| compound | space group | case | theory | remark | result |
|---|---|---|---|---|---|
| BaSeF | C2/m | - | the RPA on the volume (on PBEsol's orbitals) | - | volume by the RPA 24.32 Å³ per atom |
| Mn2FePd6Zn | I-4m2 | - | r2SCAN | - | volume 14.5 Å³/atom |
| Ba3WO6 | P21/c | - | r2SCAN | - | bulk modulus 104 GPa |
| WMo2Se6 | P-62m | - | DD-r²SCANH with spin-orbit coupling | - | calculated band gap 1.68 eV |
| La2Hf4O11 | Cm | gap: HSE06, wavelength: 589, thickness: 500 | r²SCAN with independent particles and HSE06's gap, where absorption reaches 1 per μm | by direct transitions alone, 0.25 eV above the indirect gap | photon energy at which absorption reaches 1 per μm 5.98 eV |
| CsCoFeO4 | R3 | - | r²SCAN+U | - | formation energy -1.41 eV/atom |
| NaTbCl4 | P-1 | - | vdW-DF-cx | - | volume 24.8 Å³/atom |
| Ti4Mn3Cu | Im-3m | - | r2SCAN | - | magnetic moment 0.20 μB/atom |
| FeNbTe2 | Pmna | - | r²SCAN+rVV10 | - | formation energy -0.35 eV/atom |
| BeSc(OH)5 | Cc | - | r²SCAN+rVV10 | - | density 2.36 g/cm³; energy above competing phases 39 meV/atom; cohesive energy 4.80 eV/atom |
| RbCoBr3 | P4/mmm | - | r²SCAN+rVV10 | - | cohesive energy 3.15 eV/atom |
| CsAgCrO4 | P1 | - | r2SCAN | - | volume 19.6 Å³/atom |